r2SCAN-D4//ωB97X-D3(BJ) predicts that the gas-phase protolysis SiCl3I + HI → SiCl2I2 + HCl (remark: the same calculation in ωB97M-V missed its lab check on activation energies) has an enthalpy barrier at 298 K with respect to the free reactants on the singlet potential energy surface of 157.9 kJ mol⁻¹. r2SCAN predicts that the H<sub>i</sub>-v<sub>O</sub> associate in polar orthorhombic hafnium(IV) oxide in Pca2<sub>1</sub> (charge -3, at a 3-fold site of O, C1 symmetry, local vibrational mode: the highest of 3) (remark: the structure may be metastable in r2SCAN) has a wave number within the harmonic approximation of 1865 1/cm and a harmonic vibrational frequency of the deuterated defect (H → D) of 1325 1/cm.